First-principles data

PBE0-D3(BJ)//ωB97X-D3(BJ) gives SiHBr⁺ formation from gas-phase SiHBr2 (e⁻ + SiHBr2 → SiHBr⁺ + Br + 2e⁻) (remark: not checked against measurements) a thermochemical threshold at 0 K of 11.71 eV.
r2SCAN-D4//ωB97X-D3(BJ) gives dissociative ionization of gaseous GaF(OH)2 to GaF(OH)⁺ + OH + 2e⁻ by electron impact (remark: not checked against measurements) a thermochemical threshold at 0 K of 12.72 eV.
CCSD(T)//ωB97X-D3(BJ) gives Br⁺ fragment ion production via e⁻ + BHBr2 → BHBr + Br⁺ + 2e⁻ in the gas phase (remark: not checked against measurements) a thermochemical threshold at 0 K of 16.03 eV.
B2GP-PLYP-D3(BJ)//ωB97X-D3(BJ) gives dissociative ionization of gaseous InCl2(PH3) to InCl2⁺ + PH3 + 2e⁻ by electron impact (remark: not checked against measurements) a thermochemical threshold at 0 K of 8.62 eV.
r2SCAN-D4//ωB97X-D3(BJ) gives the gas-phase DEA pathway of Si(GeH3)F3 with SiF3⁻ as the ionic fragment and GeH3 as the neutral fragment (remark: not checked against measurements) a thermochemical threshold at 0 K of 1.03 eV.
r2SCAN-D4//ωB97X-D3(BJ) gives the gas-phase ion-pair formation e⁻ + MeOH → OCH3⁺ (rearranged) + H⁻ + e⁻ (parent molecule: methanol) (remark: not checked against measurements) a thermochemical threshold at 0 K of 10.91 eV.
B2GP-PLYP-D3(BJ)//ωB97X-D3(BJ) predicts that the gas-phase dissociative electron attachment e⁻ + 4-MeOC6H4NH2 → C7H7O (SMILES COc1cc[c]cc1) + NH2⁻ (parent molecule: 4-methoxyaniline) (remark: not checked against measurements) has a thermochemical threshold at 0 K of 3.77 eV.
B2GP-PLYP-D3(BJ)//ωB97X-D3(BJ) gives the gas-phase ion-pair formation e⁻ + Ru(EtCp)Et(CO)2 → RuEt(CO)2⁺ + EtCp⁻ + e⁻ (remark: not checked against measurements) a thermochemical threshold at 0 K of 9.45 eV.
CCSD(T)//ωB97X-D3(BJ) gives NbO⁺ formation from gas-phase NbOF (e⁻ + NbOF → NbO⁺ + F + 2e⁻) (remark: not checked against measurements; some of this molecule's thresholds have a large triples correction) a thermochemical threshold at 0 K of 12.96 eV.
CCSD(T)//ωB97X-D3(BJ) gives the gas-phase dissociative ionization e⁻ + PH2(NMe2) → PH2 + NMe2⁺ + 2 e⁻ (remark: not checked against measurements; a ground state's spin is unsure; the ion is taken intact, though it has a lower isomer) a thermochemical threshold at 0 K of 11.74 eV.
CCSD(T)//ωB97X-D3(BJ) gives the gas-phase dissociative electron attachment e⁻ + SiMe2(OMe)2 → SiMe2(OMe) + OCH3⁻ (remark: not checked against measurements) a thermochemical threshold at 0 K of 3.73 eV.
ωB97M-V//ωB97X-D3(BJ) predicts that Cl⁺ fragment ion production via e⁻ + CuCl(C2H4) → Cu(C2H4) + Cl⁺ + 2e⁻ in the gas phase (remark: not checked against measurements) has a thermochemical threshold at 0 K of 18.13 eV.
CCSD(T)//ωB97X-D3(BJ) predicts that the gas-phase dissociative ionization e⁻ + InMe(NH2) → InMe⁺ + NH2 + 2 e⁻ (remark: not checked against measurements) has a thermochemical threshold at 0 K of 9.01 eV.
r2SCAN-D4//ωB97X-D3(BJ) gives the gas-phase dissociative ionization e⁻ + Hf(NMe2)3(OMe) → Hf(NMe2)2(OMe) + NMe2⁺ + 2 e⁻ (remark: not checked against measurements; a ground state's spin is unsure; the ion is taken intact, though it has a lower isomer) a thermochemical threshold at 0 K of 12.42 eV.
B2GP-PLYP-D3(BJ)//ωB97X-D3(BJ) predicts that dissociative ionization of gaseous CaCl by electron impact to give Ca + Cl⁺ + 2 e⁻ (remark: not checked against measurements) has a thermochemical threshold at 0 K of 17.01 eV.
B2GP-PLYP-D3(BJ)//ωB97X-D3(BJ) gives the gas-phase dissociative ionization e⁻ + MoO2(NH2)2 → MoO2(NH2)⁺ + NH2 + 2 e⁻ (remark: not checked against measurements) a thermochemical threshold at 0 K of 12.12 eV.